DFT results

[SCAN+rVV10] Sn2GeS2Se4 (C2/m) (remark: doubtful: it includes the strain energy of another functional's geometry): ΔHf = -0.32 eV atom⁻¹
[HSE06] In2Ga2AsSb3 (Pm): computed occupied-unoccupied gap = 0.000 eV
[r²SCAN] V2W5 (C2/m, no. 12): computed band gap = 0.00 eV
[mBEEF] Ta2W2MoRu5 (P2/m, no. 10), neutral Ta vacancy defect (Vac(Ta)), 30-atom simulation cell: near-Fermi-level density of states (DOS, window half-width ≈ 0.4 eV) = 0.486 states/eV per atom
[mBEEF] Ti2Si (P6_3/mmc, no. 194), (11-20) slab, 8.8 Å thin film (remark: doubtful: it includes the strain energy of another functional's geometry): E_surf = 1.88 J/m2
[r2SCAN+D3(BJ)-ATM] Zr3TaN2 (Cmcm, no. 63), (100) slab, 11.4 Å thin film: near-Fermi-level density of states (DOS, window half-width ≈ 0.2 eV) = 0.636 states/eV per atom
[PBEsol] Ba7Ca (Fm-3m), neutral Ba-on-Ca antisite, 32-atom cell, Ba-rich: E_f = 0.08 eV
[r²SCAN] ordered Cd0.25Mg0.5Hg0.25S0.75Se0.25 (Amm2, no. 38): ΔHf = -1.04 eV atom⁻¹